Formula, Space group, System, Method, Remark, Result
Ca3Ti2O7, Cmc21, "Ti on Ca's site, site 8b at 0.19 0.24 0.08", r2SCAN with HSE06 band edges, further charges may be stable, unpaired electrons (charge +2) 0.00; unpaired electrons (charge +1) 1
SrBe2N2, I4/mcm, self-trapped hole, DFT (r2SCAN), -, trapping energy 0.11 eV; level above valence band 0.76 eV; distortion energy 0.65 eV
MgS2O7, P-1, "(010) surface, ending in half a plane of Mg over O", DFT (r2SCAN), -, filled surface states above valence top 0.68 eV; empty surface states below conduction bottom 0.19 eV; tensile surface stress averaged over directions -0.1 N/m
rutile titanium dioxide, No. 136, "point defect Zn(Ti), at the allowed chemical potentials that minimize its formation energy", r2SCAN with HSE06 band edges, -, formation energy with Fermi level at valence band top (charge +1) 3.18 eV; formation energy with Fermi level at valence band top (charge -2) 4.33 eV
high-temperature germanium diselenide, -, point defect Se(i), r2SCAN+rVV10 with HSE06 band edges, further charges may be stable, zero phonon line (electron capture at charge +2) 2.16 eV; relaxation energy (electron capture at charge +2) 0.77 eV; emission peak if radiative (electron capture at charge +2) 1.39 eV; emission width at 300 K (electron capture at charge +2) 0.47 eV
monoclinic ZrO2, P21/c, Ca on Zr's site next to F on O's site, DFT (r2SCAN), the host may rearrange around Ca_Zr–F_O(+1); the host may rearrange around Ca_Zr(0), binding energy (positive if they attract) (Ca_Zr(0) + F_O(+1) → Ca_Zr–F_O(+1)) 0.58 eV
C2H7N4NaO2 (110) surface, No. 62, "terminated by 2 H (out of H4N4), with H, HO (out of NaCHO2), C (out of CHN2), a half-occupied layer of H, HN2 (out of CHN2), NaCO (out of NaCHO2), H2N4 (out of H4N4) and H beneath, from the bulk band edges", hybrid DFT (HSE06), -, electron affinity 0.85 eV
C3H5LiO4 (010) surface, No. 14, "H-terminated, with O beneath", r2SCAN+rVV10, -, outer atoms move out from slab middle (H) 0.01 Å
Zn2Ti3O8 (100) surface, No. 12, "Zn-terminated, with 4 O beneath, from the bulk band edges", hybrid DFT (HSE06), -, ionization energy 7.62 eV
BaSr2MgSi2O8, No. 164, "point defect V(Ba), at the allowed chemical potentials that minimize its formation energy", r2SCAN with HSE06 band edges, further charges may be stable, formation energy with Fermi level at valence band top (charge -1) 5.14 eV; formation energy with Fermi level at valence band top (charge -2) 6.84 eV
wurtz-stannite Ag2CdGeS4, -, self-trapped electron, DFT (r2SCAN), no self-trapped carrier was found, trapping energy 0.00 eV
X1-yttrium orthosilicate, -, point defect Al(Si), r2SCAN with HSE06 band edges, further charges may be stable, emission width at 300 K (electron capture at charge 0) 0.72 eV